Calculated properties

formula, case, method, remark, result
"WS2 (2H polytype, P63/mmc) containing 3.7×10²⁰ V atoms per cm³ on 2% of its W lattice sites", "layered bulk crystal, periodic neutral dopants, pristine r2SCAN+rVV10 cell, no SOC", LAK on r2SCAN+rVV10 geometries, the same calculation in HSE06 missed its lab check, "rigid-band m*_opt of the dopant-free host at matched hole concentration 0.692 m_e; unscreened plasma frequency ħω_p (rigid-band model of the undoped host, same hole density) 0.856 eV"
crystalline silicon (Fd-3m) with 3.9×10²⁰ cm⁻³ of bismuth impurities occupying 0.781% of the lattice sites, "periodic dopants in charge state q = 0, undoped lattice parameters from r2SCAN, w/o SOC", LAK on r2SCAN geometries, the same calculation in HSE06 missed its lab check, optical effective mass m*_opt from rigidly filling the undoped host's conduction band with as many electrons 0.341 m_e; unscreened intraband plasma energy ħω_p of the dopant-free host with the Fermi level rigidly shifted to the same electron density 1.25 eV
Si (Fd-3m) with As on 1.56% of the Si sites (7.7×10²⁰ cm⁻³), "periodic array of neutral dopants, at the undoped r2SCAN lattice, no spin-orbit coupling", TASK on r2SCAN geometries, the same calculation in HSE06 missed its lab check, optical effective mass m*_opt from rigidly filling the undoped host's conduction band with as many electrons 0.349 m_e; unscreened intraband plasma energy ħω_p of the dopant-free host with the Fermi level rigidly shifted to the same electron density 1.75 eV
Si3Ge (P-4m2) doped with phosphorus to 1.5×10²¹ atoms/cm³ (occupying 12.5% of the Ge sites), "ordered alloy, neutral dopants in a periodic supercell, undoped r2SCAN lattice parameters, without SOC", r²SCAN, the same calculation in HSE06 missed its lab check, optical effective mass m*_opt from rigidly filling the undoped host's conduction band with as many electrons 0.461 m_e; unscreened intraband plasma energy ħω_p of the dopant-free host with the Fermi level rigidly shifted to the same electron density 2.12 eV
4H-SiC (P63mc) with Ga on 2.78% of the Si sites (1.3×10²¹ cm⁻³), "periodic array of neutral dopants, site beside 4 C (hexagonal), at the undoped r2SCAN lattice, site symmetry 3m, no spin-orbit coupling", r²SCAN, "the same calculation in HSE06 missed its lab check; another form is close in energy, and other methods may prefer it", "rigid-band m*_opt of the dopant-free host at matched hole concentration 1.07 m_e; unscreened plasma frequency ħω_p (rigid-band model of the undoped host, same hole density) 1.32 eV"
Si (Fd-3m) with As on 0.463% of the Si sites (2.3×10²⁰ cm⁻³), "periodic array of neutral dopants, at the undoped r2SCAN lattice, no spin-orbit coupling", TASK on r2SCAN geometries, the same calculation in HSE06 missed its lab check, optical effective mass m*_opt from rigidly filling the undoped host's conduction band with as many electrons 0.294 m_e; unscreened intraband plasma energy ħω_p of the dopant-free host with the Fermi level rigidly shifted to the same electron density 1.04 eV
P-4m2 phase of Si3Ge in which bismuth substitutes for 12.5% of the germanium atoms (1.5×10²¹ dopants per cm³), "ordered alloy, neutral dopants in a periodic supercell, undoped r2SCAN lattice parameters, without SOC", r²SCAN, the same calculation in HSE06 missed its lab check; the sampled k-points may miss some valleys, optical mass m_opt with the donors replaced by host atoms and jellium at the same free-electron count 0.461 m_e; unscreened plasma energy E_p of the undoped host with an equal conduction-electron density on a uniform positive background 2.12 eV